Simulation summary

Calculations on TlZr4Te5 (P63/mmc) with r2SCAN+rVV10 yield a density of 7.68 g/cm³, an energy above competing phases of 10 meV/atom, a cohesive energy of 4.84 eV/atom and a states at Fermi level of 0.37 per eV per atom.
With r²SCAN, we obtain for KLiWO4 (Cc) a density of 4.16 g/cm³, an energy above competing phases of 6 meV/atom and a cohesive energy of 5.50 eV/atom.